Calculated properties

We ran PBEsol+D3(BJ) on AgCu2 [P63/mmc] and found that its E_form is 0.14 eV per atom. When AuCuAl2O4 [P-6m2] (pressure: 4 GPa) is calculated with PET-OMAD-S (machine-learned potential) (remark: without LO-TO splitting), the highest-frequency Γ mode without LO–TO splitting is 782 1/cm.